Computed values

When the band of the Si-O stretch of OH bonded to Si (mixed with the motion of the slab's own bonds; 2 modes per cell) at the reacting site before the step O-HfBr3* + NH3 → O-HfBr2(NH2)* + HBr (earlier: HfBr4 binds at O-H and loses Br as HBr) on α-cristobalite SiO₂(101) surface with 4.9 single silanol groups per nm² (1.6 nm² cell) is calculated with HSE06-D3(BJ) (remark: not checked against measurements), the out-of-plane IR intensity per cell is 19 km/mol.
When the band of the scissor of NH2 bonded to Si (mixed with the scissor of NH2 bonded to Hf and Si; the higher in wavenumber of 2 such; one mode per cell) at the reacting site after the step N-H* + Hf(NMe2)4 → N-Hf(NMe2)3* + HNMe2 on β-Si3N4(10-10) with 4.5 NH2 and 4.5 NH per nm² (1.3 nm² cell) is calculated with r2SCAN+rVV10 (remark: not checked against measurements; the product may have lower forms), the out-of-plane IR intensity per cell is 9.4 km/mol.
We ran PBEsol on the band of the bend of SiH bonded to three Si (4 modes per cell) at the reacting site after the step Cl* + H* → HCl(g) (at two bonded surface atoms (Si-Cl and Si-H)) on otherwise H-covered Si(110) (1.3 nm² cell) (remark: not checked against measurements; the product may have lower forms) and found that its out-of-plane IR intensity per cell is 1.7 km/mol.
We ran r2SCAN+rVV10 on the band of the bend of OH bonded to two Zn (the lower in wavenumber of 2 such; one mode per cell) at the reacting site after the step O-H* + O-AlMe2* → (O)2AlMe* + CH4 (earlier: AlMe3 monomer binds at O-H and loses Me as CH4) on a-InGaZnO₄ terminated by OH at an areal density of 6.9 nm⁻² (1.2 nm² cell) (remark: not checked against measurements; one small patch, and a learned potential made the glass; noisy force constants; the product may have lower forms) and found that its out-of-plane IR intensity per cell is 0.1 km/mol.
When the band of the Ru-C stretch of CH bonded to two C and Ru (mixed with the skeletal bend at CH bonded to two C and Ru; one mode per cell) at the reacting site before the step C5H5* + H* → CpH (earlier: CpH dissociates at a bond to H) on bare Ru(0001) (1.0 nm² cell) is calculated with r2SCAN+rVV10 (remark: not checked against measurements), the out-of-plane IR intensity per cell is 0.0 km/mol.